Computed values

ωB97M-V/SMD//B3LYP-D4 gives the third transition state in the aqueous cleavage of the Si-O bond of Si(OH)3-OGe(OH)3 (a cluster model of SiGe's oxide) by HF2⁻ (3 further explicit waters, etchant at 1 mol/L, associative path; at this point: Si-O breaks) a Si-O Wiberg bond order (bond to the leaving group) of 0.24, an intrinsic atomic orbital charge on the central Si of 1.94 e and an intrinsic atomic orbital charge on the leaving O of -0.83 e.

PBEsol ΔSCF on r2SCAN geometries predicts that the hydrogen interstitial complexed with silicon at the gallium position in ZB gallium arsenide (charge 0, atom: Si with 1 H at 1.53 Å and 4 As at 2.39 to 2.80 Å, part of the defect) (remark: such values missed their lab check; one k-point can split like atoms by about 0.3 eV; the frozen core may make Si's shifts 10 to 20% too large; less sure, as charge may have moved towards the hole) has a core-level Si 2p binding-energy shift (relative to Si on Ga's site at charge +1) of -0.72 eV.

harmonic transition-state theory on r2SCAN+rVV10//rev-vdW-DF2 gives the reaction (MeCp)* → cyclo[C(CH2)CHCHCHCH]* + H* on Rh(111) (remark: the same calculation in rev-vdW-DF2 missed its lab check on barriers; the slab's lower magnetic state isn't used) a log10 of the forward rate constant in s⁻¹ (200 °C) of 10.7, a log10 of the forward rate constant in s⁻¹ (300 °C) of 11.2, a log10 of the forward rate constant in s⁻¹ (400 °C) of 11.5 and a log10 of the backward rate constant in s⁻¹ (300 °C, per site at unit coverages) of 6.1.

LAK on r2SCAN geometries gives a Zn atom (bonded to 4 O; 2.63 Å from the defect) at an O vacancy holding one H (charge -1; as H on metal; the missing O was bonded to 2 In and 1 Ga; nearest metals Zn at 1.5 Å, In at 1.9 Å, Zn at 2.1 Å, Zn at 2.6 Å and Ga at 3.0 Å) in amorphous InGaZnO4 generated with a cooling rate of 270 K/ps (remark: such values missed their lab check; a learned potential made the glass; metals trap two of the electrons, and in HSE06 such forms are almost never as stable as charge +1; includes a lasting rearrangement of the glass) a quadrupole coupling C_Q of ⁶⁷Zn of 36.2 MHz.